Computed values

Crystal, Symmetry, System, Method, Remark, Zero phonon line (electron capture at charge 0) [eV], Relaxation energy (electron capture at charge 0) [eV], Mean phonon energy (electron capture at charge 0) [meV], Lower bound on the Huang Rhys factor (electron capture at charge 0), Classical barrier to nonradiative capture (electron capture at charge 0) [eV], Emission peak if radiative (electron capture at charge 0) [eV]
Ta6Sr3Si4O26, "P-62m, #189", "N-on-O substitution, at (x, y, z) = (0.71, 0, 0.5), Wyckoff 3g", r²SCAN with HSE06 band edges, further charges may be stable, 2.75, 1.53, 63, 24.3, 0.24, 1.22